DFT results

DFT (r2SCAN) gives Sc2Nb3Ge4 [No. 14] a Sc 3d orbital occupancy per atom of 1.9, a DOS-weighted average of E − EF over occupied Sc 3d states of -1.84 eV, a Nb 4d orbital occupancy per atom of 4.4, a DOS-weighted average of E − EF over occupied Nb 4d states of -2.24 eV, a Ge 4s orbital occupancy per atom of 1.3 and a DOS-weighted average of E − EF over occupied Ge 4s states of -9.16 eV.
r2SCAN+rVV10 predicts that CuAuIn2Se4 [No. 121] has a modulus of the indium nuclear quadrupole coupling e²Qq/h of 22.4 MHz, a highest In NQR frequency of 3.74 MHz, an EFG Vzz (Se) of -13.0 ×10²¹ V/m² and a (Vxx − Vyy)/Vzz at the Se site of 0.64.
DFT (r2SCAN) predicts that Ca7Pd2Au2 [No. 44] has a resistivity–mean free path product along the worst axis of 28.5 ×10⁻¹⁶ Ω m².
r2SCAN+rVV10 shifted to the HSE06 gap predicts that RbNa2Tl3Cl6 [C2/m] has a principal refractive index at 589 nm (48° from a) of 1.89, an index of refraction for b-polarized light (589 nm) of 1.90 and a n at 589 nm along the indicatrix axis 34° from the crystallographic c axis of 1.92.
r2SCAN+rVV10 gives AuSeBr [No. 62] a K0 of 31 GPa.
DFT (r2SCAN) predicts that TiPtAl [No. 194] has a magnetic moment of 0.0 μ_B/atom.
DFT (r2SCAN) gives Y2Ir2Ga3 [No. 12] a color coordinate L* of 74, an a* of 2, a CIELAB b* of 5 and a colour coordinate C* (CIELAB) of 5.
DFT (r2SCAN) predicts that Mg4InSn3 [Pmmm] has a density of states at the Fermi energy including spin-orbit interaction of 0.37 per eV per atom.
DFT (r2SCAN) predicts that TlFe2Se2 [Cmcm] has a C11 of 75.4 GPa, a C12 of 27.6 GPa, a C13 of 26.9 GPa, a C22 of 58.4 GPa, a C23 of 30.6 GPa and a C33 of 83.9 GPa.
DFT (r2SCAN) predicts that Ta2NbB4 [No. 71] has a density of states at the Fermi energy including spin-orbit interaction of 0.25 per eV per atom and a SOC-corrected cohesive energy of 7.44 eV/atom.
r2SCAN+rVV10 gives TaNbSe [No. 129] a C11 of 260 GPa, a C12 of 110 GPa, a C13 of 33.8 GPa, a C33 of 73.4 GPa, a C44 of 30.0 GPa and a C66 of 115 GPa.
r2SCAN+rVV10 gives Ba3PoSe2 [No. 164] a calculated lowest direct energy gap with spin–orbit effects of 1.65 eV.